Within r²SCAN, LuCrPoO6 (space group P-31c) is found to have a VB1–VB2 splitting in the spin channel of the VBM of 0.00 eV.

Sc4Ru3Ga (space group R-3m) was studied in r²SCAN, where its B<sub>0</sub> equals 135 GPa.

Within r²SCAN, In<sub>5</sub>RuZr (space group P4/mmm, No. 123) is found to have an imaginary part of the interband dielectric function at 0.5 eV of 43, an imaginary part of the interband dielectric function at 0.75 eV of 21, an imaginary part of the interband dielectric function at 1 eV of 17, an imaginary part of the interband dielectric function at 1.25 eV of 18, an imaginary part of the interband dielectric function at 1.5 eV of 20 and an imaginary part of the interband dielectric function at 2 eV of 17.

Cl<sub>2</sub>FLa (space group C2/c, No. 15) was studied in r2SCAN shifted to the HSE06 gap, where its refractive index n along [010] at λ = 589 nm equals 1.73, its 589 nm refractive index for polarization 10° off the c-axis equals 1.75 and its refractive index for 589 nm light polarised at an angle of 30° to the a-axis equals 1.80.